RPBE on rescaled rev-vdW-DF2 geometries run on P ingress at the Si-terminated (112) face of MoSi2 (tetragonal), 1.2 P nm⁻², initial state: lowest-energy site ≤ 2.15 Å deep, final state: lowest-energy site 2.15–4.3 Å deep (remark: not checked against measurements; a host atom moved far off its site; metastable, as a structure with a displaced host atom lies over 1 eV lower; the saddle leads to a state with a displaced host atom; not the effective barrier, as the route passes a lower minimum that would trap the atom) finished: E_TS − E_IS without zero-point energy = 1.58 eV